Computed values

- Ti5CN4 [R-3m], (11-20) plane strained biaxially by -1%: PBEsol density of states within about 0.2 eV of the Fermi level 0.373 states/eV per atom, energy relative to the unstrained cell 3.761 meV/atom, mean in-plane stress, positive in tension -6.276 GPa